Simulation summary

Formula  Symmetry  Theory  Density [g/cm³]  Cohesive energy [eV/atom]
orthorhombic MgTa2O4  Pnnm, no. 58  DFT-r2SCAN  9.63  6.86